With DFT (PBEsol), we obtain for La-Nb co-doped m-Hf0.5Zr0.5O2 (P21/c), 12.5 cat% La and 12.5 cat% Nb (cell and ions relaxed to zero stress, single Hf12Zr12La4Nb4O64 SQS cell) (remark: not checked against measurements) a pseudocubic lattice parameter, shortest axis of 5.166 Å, a middle pseudocubic lattice parameter of 5.262 Å and a largest of the three pseudocubic cell lengths of 5.321 Å.
Calculations on monoclinic (P21/c) HfO2 with Ti on 6.25% of the cation sites (clamped to the polar phase's (001) plane at -2% biaxial strain, in its own lowest orientation, one quasi-random Hf30Ti2O64 cell) with DFT (PBEsol) (remark: not checked against measurements) yield a pseudocubic lattice parameter, shortest axis of 4.899 Å, a middle pseudocubic lattice parameter of 5.114 Å and a largest of the three pseudocubic cell lengths of 5.329 Å.
Calculations on strontium-doped HfO2 in the polar Pca2_1 phase, Sr on 3.12% of cation sites with compensating V_O on 1.56% of O sites (+1% biaxial strain relative to the polar phase's (111) plane, lowest-energy orientation for this phase, one Hf31SrO63 SQS cell) with DFT (PBEsol) (remark: not checked against measurements) yield a pseudocubic lattice parameter, shortest axis of 5.044 Å, a middle pseudocubic lattice parameter of 5.081 Å and a largest of the three pseudocubic cell lengths of 5.262 Å.
With r2SCAN+rVV10, we obtain for P42/nmc Si:ZrO2 (12.5% Si on the cation sublattice, dopants filling adjacent (100) cation planes in sequence, indexed in the polar-phase cell) (unstrained Zr28Si4O64 supercell) (remark: not checked against measurements; the tetragonal cell is distorted, and is tetragonal only on average) a pseudocubic lattice parameter, shortest axis of 5.083 Å, a middle pseudocubic lattice parameter of 5.095 Å and a largest of the three pseudocubic cell lengths of 5.153 Å.